Calculated properties

Formula, Case, Method, Remark, ¹⁷O NMR quadrupolar coupling parameter C_Q [MHz]
InGaZnO4 in a low-density amorphous state at 5.24 g/cm³, "O atom (bonded to 2 Ga and 1 Zn; to 1 In, 2 Ga and 1 Zn without the defect; 2.83 Å from the defect) at interstitial H (charge -1; as a hydroxyl; nearest metals In at 2.6 Å, Zn at 2.6 Å, Ga at 3.0 Å, Ga at 3.0 Å and Ga at 3.1 Å)", LAK on r2SCAN geometries, "such values missed their lab check; a learned potential made the glass; metals trap two of the electrons, and in HSE06 such forms are almost never as stable as charge +1", 4.38